TASK predicts that a Si vacancy near the interface of HfO2 on Si(001) (8.5 Å into the Si from interface 2, the lower (001) face of Si against HfO2, at a site bonded to 4 Si) (remark: one site in one model; one charge is only metastable; a nearby site is lower; a lower state of another sort isn't counted; the same calculation in HSE06 missed its lab check) has a defect level (+2/+1) above E_V of silicon of -0.53 eV and a defect level (+1/0) above E_V of silicon of -0.17 eV.
HISS gives O_i near the interfaces of the HfO₂/SiO₂/Si(001) stack (2.7 Å into the amorphous SiO2 from interface 2, the first interface of SiO2 with HfO2, bonded to 2 Si at charge -1, bonded to 2 Si at charge -2) (remark: one site in one model; its rebonding leaves an atom further out short of a bond; not converged with the cell's size; the same calculation in HSE06 missed its lab check) a defect level (-1/-2) above E_V of silicon of 1.19 eV.